Calculated properties

GGA-PBEsol gives Cd5ZnSeS3Te2 (space group Cm) (-1% isotropic strain within the (010) plane) a strain-induced change in total energy of 1.309 meV atom⁻¹ and an average in-plane stress (tensile positive) of -0.763 GPa.

GGA-PBEsol gives BeZnTe2 (space group Pmn21) a volume per atom of 24.8 Å³ per atom.

HSE predicts that BeCd3S2Se2 (space group R3m) has a volume per atom of 19.5 Å³ per atom.

LAK gives Mo4GaC2As (space group P-6m2) (remark: doubtful: it includes the strain energy of another functional's geometry) a ΔEf of -0.05 eV per atom.